According to DFT (PBE), hexagonal CaMg4Hf (P-6m2) has a ΔEf of 0.13 eV/atom.
According to DFT (PBE), a (110) slab of tetragonal niobium mononitride (NbN) (I41md) (5.1 Å film) has an ionisation energy of 2.62 eV.
According to DFT (PBEsol), orthorhombic CoNiSi2 (110) (Pmm2) (8.6 Å film) has an average nearest-neighbour interatomic distance of 2.287 Å, a slab thickness between the outermost nuclei of 6.634 Å and a shortest interatomic contact of 2.224 Å.
According to DFT (PBEsol), Nb5Se2S2 (C2/m) has a length of lattice vector a of 13.58 Å, a unit-cell edge length b of 3.343 Å, a unit cell dimension c of 9.461 Å, a theoretical density of 7.265 g/cm3, an average nearest-neighbour interatomic distance of 2.524 Å and a conventional unit cell angle β of 133.0 deg.